Computed values

Crystal & Symmetry & System & Functional & Density of states N(E) averaged over approximately E_F ± 0.4 eV [states/eV per atom] \\
\hline
Ni3C & R-3c & Ta substituting for Ni, 4.17% Ta & r²SCAN+SOC & 0.562 \\
LaAg₃Al₂ & P6/mmm & In substituting for Al, 1 in every 12 substituted & mBEEF & 0.526 \\